Computed values

According to r²SCAN, SiC in P6_3mc, hexagonal (polytype 4H, balanced biaxial tensile strain parallel to (10-10), thickness free to relax) has a length of the most stretched Si–C bond at 0% biaxial strain of 1.894 angstrom, a length of the most stretched Si–C bond at 0.8% biaxial strain of 1.907 angstrom, a length of the most stretched Si–C bond at 2% biaxial strain of 1.928 angstrom, a length of the most stretched Si–C bond at 4% biaxial strain of 1.964 angstrom, a length of the most stretched Si–C bond at 6% biaxial strain of 2.004 angstrom and a length of the most stretched Si–C bond at 8% biaxial strain of 2.046 angstrom.